Computed values

hydroxylated α-Al2O3(0001) surface with 15.3 bridging OH groups per nm², Si atom (in a molecule with no bond to the surface; bonded to 2 N and 2 C) of intact adsorbed SiMe2(NMe2)2, surface coverage 0.73 nm⁻²
functional: r2SCAN+rVV10
d_min(Si–N): 1.74 Å
Si-N bond length (max): 1.75 Å
d_min(Si–C): 1.86 Å
Si-C bond length (max): 1.88 Å
height relative to the topmost heavy atom of the surface before adsorption: 3.6 Å